{"formula": "elementary reaction TaNI3* + H* → TaNI2* + HI* on ε-TaN(10-11) with N termination", "xc": "rev-vdW-DF2", "remark": "this method puts whole depositions too far uphill", "reaction energy (each species adsorbed separately) [eV]": 1.85}
{"formula": "CuCl2 bulk", "sg": "C2/m", "case": "etch reaction CuCl2(s) + 2 C2H6(g) → Cu(C2H5)2(g) + 2 HCl(g)", "xc": "HSE06-D3(BJ)//r2SCAN+rVV10", "remark": "only r2SCAN+rVV10 has a lab check's verdict", "overall reaction energy per atom removed [eV]": 5.18}
{"formula": "wurtzite AlN", "case": "P on the N site (PN), energetically preferred configuration in each charge state", "xc": "hybrid DFT (HSE06)", "remark": "not checked against measurements", "transition level above the valence band top at a hydrostatic volume change of -1.5% (+1/0) [eV]": 0.979, "transition level above the valence band top at a hydrostatic volume change of +1.5% (+1/0) [eV]": 0.938, "transition level above the valence band top at -2% biaxial strain in the (001) plane (+1/0) [eV]": 0.966, "transition level above the valence band top at +2% biaxial strain in the (001) plane (+1/0) [eV]": 0.918, "transition level above the valence band top at -1% strain under uniaxial stress along [100] in the most favourable orientation (+1/0) [eV]": 0.965, "transition level above the valence band top at +1% strain under uniaxial stress along [100] in the most favourable orientation (+1/0) [eV]": 0.950}
{"formula": "corundum (Al2O3)", "case": "missing Al atom (VAl), charge +2, spin 3/2, about C1 symmetry, nucleus: O with 4 Al at 1.86 to 1.98 Å, 2.3 Å from the atom with the most spin", "xc": "r2SCAN on HSE06 geometries", "remark": "a lower, rearranged state exists; the state is in doubt; in a test radical the isotropic part was over 25% off the all-electron value", "isotropic ¹⁷O hyperfine coupling a [MHz]": -10.4, "axial ¹⁷O hyperfine coupling b (A∥ = a + 2b) [MHz]": -7.64}
{"formula": "polar orthorhombic (Pca21) ZrO2 with Sc on 3.12% of the cation sites and Ta on 3.12% of the cation sites", "case": "relaxed lattice parameters and positions (zero stress), one Zr30ScTaO64 SQS, no configurational averaging", "xc": "r2SCAN+rVV10", "mean Born effective charge of Sc [e]": 4.09, "mean Born effective charge of Zr [e]": 5.38, "mean Born effective charge of Ta [e]": 6.32, "mean Born effective charge of O [e]": -2.68}
{"formula": "amorphous InGaZnO4", "case": "O atom (bonded to 2 In, 1 Ga and 1 Zn; to 2 In and 1 Ga without the defect; 3.44 Å from the defect) at an O vacancy (charge 0; the missing O was bonded to 3 In and 1 Ga; nearest metals In at 1.5 Å, In at 2.1 Å, Ga at 2.5 Å, In at 2.8 Å and Ga at 3.5 Å)", "xc": "LAK on r2SCAN geometries", "remark": "such values missed their lab check; a learned potential made the glass", "quadrupole coupling C_Q of ¹⁷O [MHz]": 2.76}
{"formula": "amorphous oxide of In and Ga in the atomic ratio 1:5", "case": "O atom (bonded to 3 Ga at 1.85 to 1.96 Å) (the lower in coupling of 2 such), no defects, quench #1", "xc": "HSE06 on r2SCAN geometries", "remark": "such values missed their lab check; a learned potential made the glass", "quadrupole coupling C_Q of ¹⁷O [MHz]": 5.01}
{"formula": "interstitial N at the coincidence interface of C54 TiSi2(001) with bcc Ta(110)", "case": "one solute atom per 1.18 nm², matched at 6:15 surface cells, rotated by 10.7°, Ta strained by 1.6% and 0.2%, with a the shortest axis and c the longest", "xc": "DFT (r2SCAN)", "remark": "not checked against measurements; an idealized interface, with no sites tried inside the Ta; the conductor would break within itself first", "free-surface segregation energy from an interstitial site in bulk TiSi2 (negative if bound) (solute on the TiSi2 fracture surface) [eV]": -2.53}
{"formula": "h-BN", "case": "Ag in an interstitial position (Ag_i)", "xc": "DD-RSH-CAM", "distance from the Ag atom to its nearest neighbour, N (charge +1) [Å]": 2.28, "distance from the Ag atom to its nearest neighbour, B (charge 0) [Å]": 2.18, "distance from the Ag atom to its nearest neighbour, B (charge -1) [Å]": 2.25}
{"formula": "gas-phase reaction VCl3(OtBu) → VCl3 + OtBu", "xc": "ωB97M-V//PBE0-D3(BJ)", "remark": "not checked against measurements; unsure, as CCSD(T) disagrees", "bond dissociation enthalpy at 298 K [kJ/mol]": 312.3, "Gibbs energy of reaction at 298 K and 1 bar [kJ/mol]": 259, "Gibbs energy of reaction at 500 K and 1 bar [kJ/mol]": 221, "Gibbs energy of reaction at 700 K and 1 bar [kJ/mol]": 183}
{"formula": "the reaction WO2F2* → WO2F* + F* on Si-terminated tetragonal WSi2(112)", "xc": "RPBE//rev-vdW-DF2", "remark": "this method puts whole depositions too far uphill", "reaction energy (each species adsorbed separately) [eV]": -0.92}
{"formula": "reaction Nb(Cp)* → Nb(cyclo[CCHCHCHCH])* + H* on Si-terminated NbSi2(10-12)", "xc": "optB88-vdW//rev-vdW-DF2", "remark": "the same calculation in rev-vdW-DF2 missed its lab check; the barrier may be too low, as DFT didn't follow the whole path", "activation barrier from the adsorbed reactant [eV]": 1.66}